ZrVS4 [Pc], (010) surface, 18.1 Å film / HSE03 / largest local magnetic moment (spin contribution): 1.774 μB
KGdS₂ (potassium gadolinium sulfide) [R-3m] / HISS / largest local magnetic moment (spin contribution): 7.011 μB